kröhnkite-type Na2Mn(SO4)2·2H2O | r2SCAN+U | formation energy -1.70 eV per atom; vs experiment: formation enthalpy -732.7 kcal/mol for Na2Mn(SO4)2(H2O)2 (298 K)
monazite-type calcium selenate (P21/c) | r²SCAN | formation energy -1.47 eV per atom; vs experiment: CaSeO4 (phase not stated): formation enthalpy -1112.1 kJ/mol (powder, 298 K, solution calorimetry)